DFT results

Crystal & Symmetry & observed & Functional & Result \\
\hline
NO2SrTa & Ima2 & - & r2SCAN meta-GGA & n (E ∥ a) 2.934; index of refraction for b-polarized light 2.533; refractive index for light polarized along the c axis 2.303 \\
BrLaMoO4 & Pc & - & r2SCAN meta-GGA & refractive index for light polarized along the c axis 2.073; n (E ∥ a) 2.098; index of refraction for b-polarized light 2.109 \\
4H-AlN & - & AlN (hexagonal, P63mc): refractive index 2.13 (single crystal, at 589 nm, in the basal plane), refractive index 2.2 (single crystal, at 589 nm, along c) & r2SCAN meta-GGA & n (E ⊥ c) 2.052; refractive index for light polarized along the c axis 2.075 \\
Ga2O7SiSr2 & P21 & - & r2SCAN meta-GGA & index of refraction (polarization at polar angle 83° from z, azimuth 0° from x) 1.720; index of refraction for b-polarized light 1.730; index of refraction (polarization at polar angle 7° from z, azimuth 180° from x) 1.730 \\
BaS2Te & Imm2 & - & r2SCAN and r2SCAN+rVV10 & n (E ∥ a) 2.273; index of refraction for b-polarized light 2.572; refractive index for light polarized along the c axis 2.324 \\
Al3AsTe3 & Cm & - & r2SCAN meta-GGA & index of refraction for b-polarized light 2.759; index of refraction (polarization at polar angle 12° from z, azimuth 0° from x) 2.789; index of refraction (polarization at polar angle 78° from z, azimuth 180° from x) 2.812 \\
CaF12P2 & P-4m2 & - & r2SCAN meta-GGA & n (E ⊥ c) 1.365; refractive index for light polarized along the c axis 1.361 \\
Ag2AlSbS4 & P1 & - & r2SCAN meta-GGA & index of refraction (polarization at polar angle 60° from z, azimuth −138° from x) 2.579; index of refraction (polarization at polar angle 61° from z, azimuth −29° from x) 2.611; index of refraction (polarization at polar angle 44° from z, azimuth 96° from x) 2.976 \\
austinite AsCaHO5Zn & - & refractive index 1.759 (austinite, at 589 nm, least principal value), refractive index 1.783 (austinite, at 589 nm, greatest principal value) & r2SCAN meta-GGA & n (E ∥ a) 1.796; index of refraction for b-polarized light 1.790; refractive index for light polarized along the c axis 1.820 \\
GeSe4Sn3 & Pm & - & r2SCAN and r2SCAN+rVV10 & index of refraction (polarization at polar angle 65° from z, azimuth 180° from x) 3.707; index of refraction (polarization at polar angle 25° from z, azimuth 0° from x) 3.817; index of refraction for b-polarized light 3.975 \\
In2Te2Se & Cc & - & r2SCAN and r2SCAN+rVV10 & index of refraction for b-polarized light 2.804; index of refraction (polarization at polar angle 44° from z, azimuth 0° from x) 2.835; index of refraction (polarization at polar angle 46° from z, azimuth 180° from x) 2.888 \\
Ag2AlBSe4 & I-4 & - & r2SCAN meta-GGA & n (E ⊥ c) 2.680; refractive index for light polarized along the c axis 2.587 \\